First-principles data

With r2SCAN meta-GGA, we obtain for W3MoNb12 (space group I4/mmm) ((001) in-plane biaxial strain of +0.5%) an a-axis length of 9.276 Å, a c-axis lattice parameter of 6.471 Å, a volumetric mass density of 10.51 g/cm^3, a mean NN distance of 2.824 Å, a smallest first-neighbour distance of molybdenum of 2.823 Å and a maximum distance from Mo to its first-shell neighbors of 2.823 Å.